Calculated properties

YBr3 [R-3] by rVV10 -> effective mass of electrons 1.47 mₑ
C14H9I [Pnma], at 3 GPa by HSE06+D3(BJ) (remark: doubtful) -> effective mass of electrons 1.12 mₑ
ordered Mg0.8Zn0.2Te [R3m] by vdW-DF2 -> effective mass of electrons 0.14 mₑ
C6H4S4 [P-1], 1 GPa by r²SCAN+D3(BJ) (remark: doubtful) -> effective mass of electrons 2.57 mₑ